Calculations on the (001) surface of Ca3NBr3 (P21/m) with DFT (r2SCAN) yield an ionization potential of 5.75 eV. With DD-RSH-CAM, as a correction to r2SCAN+rVV10, we obtain for CuGaSnS4(1 0 0) surface (I-4, #82) (remark: a learned potential puts a cut that couldn't be used 0.06 J/m² lower) an ionisation energy by DD-RSH-CAM of 7.07 eV and an electron affinity by DD-RSH-CAM of 4.24 eV. With r2SCAN+rVV10, we obtain for Pb24AlSn8Te32 (Cm, #8) (spin-restricted) a density of 7.60 g/cm³, a cohesive energy of 3.27 eV/atom and a states at Fermi level of 0.148 per eV per atom. With DFT (r2SCAN), we obtain for the (110) surface of LaNbN2 (Pnma) a surface energy of 1.55 J/m². With a search for surface states (r2SCAN), we obtain for Ba3Lu2O6 (I4/mmm) (remark: may differ on a face or cut of like energy) a calculated semilocal surface band gap of 2.65 eV. Calculations on Mn3As (Cmcm, #63) with DFT (r2SCAN) yield a volume of 15.3 Å³ per atom. Calculations on WMo(0 0 1) surface (Cmmm, #65) with BEEF-vdW, on RPBE's structures yield an adsorption energy of O by BEEF-vdW of -1.75 eV, an adsorption energy of N by BEEF-vdW of -1.73 eV and an adsorption energy of N less that of O by BEEF-vdW of 0.02 eV. Calculations on neutral V_Co in MnCo (Pm-3m, #221) with r2SCAN with the RPA's correction yield an energy of a vacancy of Co with the RPA's correction of 2.13 eV. With DFT (r2SCAN), we obtain for Sr3Al2O6 (R-3c, #167) a shear modulus of 48 GPa and a Young's modulus of 125 GPa. Calculations on PbSn3 (P-4m2, #115) with r2SCAN+rVV10 yield a bulk modulus of 41 GPa. With DFT (r2SCAN), we obtain for SrPdIn2(0 1 0) surface (Cmcm, #63) a work function of 2.62 eV. With G0W0 with spin-orbit coupling, we obtain for Ga2SiTe (I-42d) a calculated band gap of 1.45 eV. Calculations on Mg2CdTe3 (Cmc21, #36) with DFT (r2SCAN) yield a net moment of 0.00 μB per atom. Calculations on GaAlAsP (R3m, #160) with DFT (r2SCAN) yield a bulk modulus of 81 GPa. With DFT (r2SCAN), we obtain for PrAu9Zn3 (C2/m) (remark: 4f moments left out) a net moment of 0.00 μB per atom. Calculations on Ti6GaSi (P-6m2, #187) with DFT (r2SCAN) yield an elongation of the equilibrium shape of 1.05, a flatness of the equilibrium shape of 1, a mean surface energy of the equilibrium shape of 2.08 J/m², a formation energy of a 5 nm particle of -0.158 eV per atom and a sphericity of the equilibrium shape of 0.96.